According to r²SCAN, the 155Gd Mössbauer resonance in Gd2Rh5B4 in Fmmm has a gadolinium isomer shift δ_IS (rel. to source in SmPd3 matrix) of 0.40 mm/s, an e²qQ for Gd of 7.41 mm/s, a principal component of the electric field gradient at the gadolinium site of 16.8 ×10²¹ V/m² and an asymmetry parameter η of the Gd EFG tensor of 0.79.

According to r²SCAN, the 155Gd Mössbauer spectrum of Gd2ThP3 in Immm has a gadolinium isomer shift δ_IS (rel. to source in SmPd3 matrix) of 0.54 mm/s, an e²qQ for Gd of -0.27 mm/s, a principal component of the electric field gradient at the gadolinium site of -0.62 ×10²¹ V/m² and an asymmetry parameter η of the Gd EFG tensor of 0.94.

At the r²SCAN level, the 155Gd Mössbauer resonance in double perovskite Ba2GdRuO6 shows a gadolinium isomer shift δ_IS (rel. to source in SmPd3 matrix) of 0.46 mm/s, an e²qQ for Gd of -0.08 mm/s, a principal component of the electric field gradient at the gadolinium site of -0.187 ×10²¹ V/m² and an asymmetry parameter η of the Gd EFG tensor of 0.00.

At the r²SCAN level, the 155Gd Mössbauer resonance in GdNi12B6 in Cmc21 shows a gadolinium isomer shift δ_IS (rel. to source in SmPd3 matrix) of 0.52 mm/s, an e²qQ for Gd of -2.13 mm/s, a principal component of the electric field gradient at the gadolinium site of -4.85 ×10²¹ V/m² and an asymmetry parameter η of the Gd EFG tensor of 0.77.

According to r²SCAN, the 155Gd Mössbauer resonance in Gd2V2O7 in Fd-3m has a gadolinium isomer shift δ_IS (rel. to source in SmPd3 matrix) of 0.55 mm/s, an e²qQ for Gd of -12.13 mm/s, a principal component of the electric field gradient at the gadolinium site of -27.5 ×10²¹ V/m² and an asymmetry parameter η of the Gd EFG tensor of 0.02.

According to r²SCAN, the 155Gd Mössbauer resonance in type IV KGdP4O12 has a gadolinium isomer shift δ_IS (rel. to source in SmPd3 matrix) of 0.61 mm/s, an e²qQ for Gd of -4.38 mm/s, a principal component of the electric field gradient at the gadolinium site of -9.95 ×10²¹ V/m² and an asymmetry parameter η of the Gd EFG tensor of 0.97.

According to r²SCAN, the 155Gd Mössbauer resonance in CsGd2Cu3S5 in Cmcm has a gadolinium isomer shift δ_IS (rel. to source in SmPd3 matrix) of 0.54 mm/s, an e²qQ for Gd of -1.47 mm/s, a principal component of the electric field gradient at the gadolinium site of -3.35 ×10²¹ V/m² and an asymmetry parameter η of the Gd EFG tensor of 0.95.

According to r2SCAN+rVV10, the 155Gd Mössbauer resonance in FrGdHgSe3 in Cmcm has a gadolinium isomer shift δ_IS (rel. to source in SmPd3 matrix) of 0.55 mm/s, an e²qQ for Gd of 3.10 mm/s, a principal component of the electric field gradient at the gadolinium site of 7.05 ×10²¹ V/m² and an asymmetry parameter η of the Gd EFG tensor of 0.19.

At the r²SCAN level, the 155Gd Mössbauer resonance in Gd3PdAl3Ge2 in P-62m shows a gadolinium isomer shift δ_IS (rel. to source in SmPd3 matrix) of 0.44 mm/s.

At the r²SCAN level, the 155Gd Mössbauer resonance in GdAl2Si2 in P-3m1 shows a gadolinium isomer shift δ_IS (rel. to source in SmPd3 matrix) of 0.57 mm/s, an e²qQ for Gd of -0.57 mm/s, a principal component of the electric field gradient at the gadolinium site of -1.30 ×10²¹ V/m² and an asymmetry parameter η of the Gd EFG tensor of 0.00.

According to r²SCAN, the 155Gd Mössbauer resonance in gadolinium fluoride sulfate in Pnma has a gadolinium isomer shift δ_IS (rel. to source in SmPd3 matrix) of 0.62 mm/s, an e²qQ for Gd of -5.86 mm/s, a principal component of the electric field gradient at the gadolinium site of -13.3 ×10²¹ V/m² and an asymmetry parameter η of the Gd EFG tensor of 0.11.

At the r2SCAN+rVV10 level, the 155Gd Mössbauer resonance in SrGdCuTeSe2 in Cmcm shows a gadolinium isomer shift δ_IS (rel. to source in SmPd3 matrix) of 0.56 mm/s, an e²qQ for Gd of 1.54 mm/s, a principal component of the electric field gradient at the gadolinium site of 3.51 ×10²¹ V/m² and an asymmetry parameter η of the Gd EFG tensor of 0.86.

At the r²SCAN level, the 155Gd Mössbauer resonance in GdHSe in P-6m2 shows a gadolinium isomer shift δ_IS (rel. to source in SmPd3 matrix) of 0.60 mm/s, an e²qQ for Gd of 2.94 mm/s, a principal component of the electric field gradient at the gadolinium site of 6.67 ×10²¹ V/m² and an asymmetry parameter η of the Gd EFG tensor of 0.02.

At the r²SCAN level, the 155Gd Mössbauer resonance in TlGd(PO4)2 in I-4m2 shows a gadolinium isomer shift δ_IS (rel. to source in SmPd3 matrix) of 0.58 mm/s, an e²qQ for Gd of -4.30 mm/s, a principal component of the electric field gradient at the gadolinium site of -9.76 ×10²¹ V/m² and an asymmetry parameter η of the Gd EFG tensor of 0.00.

At the r2SCAN+rVV10 level, the 155Gd Mössbauer resonance in GdICl2 in C2/m shows a gadolinium isomer shift δ_IS (rel. to source in SmPd3 matrix) of 0.53 mm/s, an e²qQ for Gd of -1.80 mm/s, a principal component of the electric field gradient at the gadolinium site of -4.10 ×10²¹ V/m² and an asymmetry parameter η of the Gd EFG tensor of 0.18.

According to r²SCAN, the 155Gd Mössbauer spectrum of Gd3Mg2Sb3O14 in R-3m has a gadolinium isomer shift δ_IS (rel. to source in SmPd3 matrix) of 0.57 mm/s, an e²qQ for Gd of -6.45 mm/s, a principal component of the electric field gradient at the gadolinium site of -14.7 ×10²¹ V/m² and an asymmetry parameter η of the Gd EFG tensor of 0.69.